Calculated properties

Crystal & Method & Remark & Barrier along the proposed path, relative to the gas-phase reactant [eV] \\
\hline
decomposition of surface-bound SiCl2 to surface-bound SiCl and chlorine adatom on Mo(321) & r²SCAN+rVV10//rev-vdW-DF2 & the same calculation in rev-vdW-DF2 missed its lab check; no saddle, as the path falls straight to the products; a reactant or product has no intact minimum; further bonds break past the saddle & -4.46 \\